Calculations on ordered CuBr1.5Cl0.5 (space group #6) with rVV10+SOC yield a net magnetic moment of 0.12 μB/atom.

With OFR2, we obtain for Co3Cr (space group #221) (same cell size and shape as CrPd3) a net magnetic moment of 1.27 μB/atom.

Calculations on B19 AuTi (space group #51) with AM05+SOC yield a net magnetic moment of 0.29 μB/atom.

With LDA, we obtain for CoBa3N2O (space group #123) a net magnetic moment of 0.18 μB/atom.